First-principles data

formula	symmetry	system	method	lowest optical phonon at the zone centre (negative if imaginary) [cm⁻¹]
TiRhCuGa	F-43m	-1.2% biaxial strain in the (111) plane	GGA-PBEsol	112.4